Calculated properties

Compound	Symmetry	System	Method	Remark	Result	observed
cubic Be₄CoAl	F-43m, cubic	-	TM	-	computed largest eigenvalue gap in the neighborhood of the Fermi level 0.517 eV; computed energy separation between the highest filled and lowest empty states 0.517 eV	-
orthorhombic AgAsS	Pnma, orthorhombic	neutral S monovacancy (V_S), 48-atom host supercell	HSE06	-	computed largest eigenvalue gap in the neighborhood of the Fermi level 0.869 eV; computed energy separation between the highest filled and lowest empty states 0.869 eV	-
alpha-MoO₃	-	-	LDA	-	computed largest eigenvalue gap in the neighborhood of the Fermi level 1.773 eV; computed energy separation between the highest filled and lowest empty states 1.773 eV	band gap = 3.05 eV (orthorhombic layer structure, Pbnm, 298 K)
cubic K₂NiF₆	Fm-3m, cubic	neutral F monovacancy (V_F), 36-atom host supercell	PBEsol	-	net spin magnetisation per cell 1 Bohr magnetons; largest atomic spin magnetic moment 0.697 Bohr magnetons	-
Hf3Co2Zn3	P-62m	(10-10) surface, 11.6 Å film	r²SCAN	-	electronic density of states near the Fermi level (within about 0.2 eV) 0.721 states/eV per atom	-
tetragonal Ti₄Pd₄Au₃	I4/mmm, tetragonal	(001) slab, slab thickness = 15.7 Å	PBEsol	-	electronic density of states near the Fermi level (within about 0.2 eV) 1.010 states/eV per atom	-
tetragonal Cu₂MnSiS₄	I-42m, tetragonal	-	r²SCAN	without LO-TO splitting	ω_max(Γ) 497 1/cm	-
Ta2Mo2CN	P-3m1	O substituting for C, 1 in 4	revTPSS	-	electronic density of states near the Fermi level (within about 0.4 eV) 0.617 states/eV per atom	-
monoclinic MgMnBi₂S₄Cl₂	C2/m, monoclinic	neutral Bi monovacancy (V_Bi), 30-atom host supercell	r²SCAN	not the ground state	mean radial displacement of the defect's first coordination shell (positive outward) 0.120 Å; largest displacement of a host atom 0.324 Å	-
Cd2SnGeAs4	I-42m	(100) surface, 5.9 Å film	r2SCAN+D3(BJ)-ATM	-	electron affinity (EA) 4.7 eV	-
Sc6Ir5Pt	Cmmm	-	PET-OMAD-S (machine-learned potential)	-	G_VRH 44.27 GPa; E_Hill 121.6 GPa; Poisson's ratio (Voigt–Reuss–Hill average) 0.374; polycrystalline longitudinal sound velocity 4.269 km s⁻¹; transverse sound velocity v_t of the polycrystalline aggregate 1.917 km s⁻¹; Debye temperature Θ_D from the average sound velocity 253.5 K	-
CsErS2	R-3m	(11-20) surface, 8.1 Å film	MACE-MPA-0 (machine-learned potential)	-	surface energy γ 0.5 J/m²	-
monoclinic ZrSn₂S₅Se	Cm, monoclinic	2D form, number of layers: 1	PET-OMat-S+D3(BJ) (machine-learned potential)	-	cleavage energy 0.3 J/m²	-
CsTe2O6	Fd-3m	neutral Cs vacancy, 36-atom cell, from the pure elements	PBEsol	-	formation energy 3.9 eV	-
tetragonal CaRh₂Ge₂	I4/mmm, tetragonal	-	PBEsol	-	atomic volume 18 Å^3/atom	-
tetragonal InAl₄PSb₄	I-4, tetragonal	(100) slab, slab thickness = 14.4 Å	WC	-	valence band maximum below the vacuum level 4.8 eV	-
orthorhombic Mo₄AlSi₃Ge₄	Imm2, orthorhombic	-	HSE06	doubtful: it includes the strain energy of another functional's geometry	enthalpy of mixing ΔH_mix from the I4mm end members MoAlGe and MoSiGe -16.33 meV per atom	-
trigonal InGeS₃	P-31m, trigonal	2D form, number of layers: 1	HISS	-	computed VBM–CBM gap 3.1 eV	-
monoclinic BaCdCu₄O₆	C2/m, monoclinic	-	PBEsol	doubtful: it relaxed to a cell whose proportions differ from the given one's by over 8%	maximum zone-centre vibrational frequency of the computational cell 623.5 1/cm; enthalpy of mixing ΔH_mix from the Cmmm end members BaCu₂O₃ and CdCu₂O₃ 33.21 meV per atom	-
tetragonal LaPdBi₂	P4/nmm, tetragonal	(100) slab, slab thickness = 9.3 Å	r²SCAN	-	mean NN distance 2.900 Å; film thickness measured between the outermost atomic centers 8.072 Å; shortest interatomic distance 2.754 Å	-
trigonal LaH₆P₃O₁₂	P3, trigonal	As replacing P (As_P), 1 of 9 replaced	HSE06	doubtful	substitution energy 4.0 eV	-
Y3Au2Ga	P4/mmm	-	vdW-DF	-	electronic density of states near the Fermi level (within about 0.4 eV) 0.678 states/eV per atom	-
Ti6AlSn	P-3m1	-	r²SCAN	-	atomic volume 17 Å^3/atom	-
orthorhombic Co₅GaBC	Imm2, orthorhombic	-	HSEsol	doubtful: it relaxed to a cell whose proportions differ from the given one's by over 8%	computed VBM–CBM gap 0.0 eV	-
cubic LiMgPdSn	F-43m, cubic	(110) slab, slab thickness = 9.1 Å	r2SCAN+rVV10	-	work function Φ 3.7 eV	-
scheelite-type SrZnF₄	-	(001) slab, slab thickness = 5.8 Å	PBEsol	-	surface energy γ 0.5 J/m²	-
orthorhombic Al₅P₂AsSb₂	Imm2, orthorhombic	neutral As on the Sb site (As_Sb), 70-atom supercell, elemental reference states	HSE06	-	formation energy -0.8 eV	-
hexagonal NaGeSb	P6₃mc, hexagonal	Sn replacing Sb (Sn_Sb), 1 of 8 replaced	MACE-MPA-0 (machine-learned potential)	-	substitution energy 0.3 eV	-
tetragonal Ba₂MgAg₇	P-4m2, tetragonal	neutral Mg on the Ba site (Mg_Ba), 30-atom supercell, elemental reference states	optB88-vdW	doubtful: it includes the strain energy of another functional's geometry	formation energy 1.7 eV	-
CaLa2Ru	C2/m	neutral Ru-on-La antisite (3-fold site), 24-atom cell, from the pure elements	HSE06	doubtful: it includes the strain energy of another functional's geometry	formation energy 2.2 eV	-
rhombohedral MnGeTe₃	R-3, rhombohedral	-	r²SCAN	doubtful: it includes the strain energy of another functional's geometry	ΔE_f -0.3 eV/atom	-
monoclinic CoTeI	C2/m, monoclinic	2D form, 2-layer slab	HSEsol	-	computed VBM–CBM gap 1.3 eV	-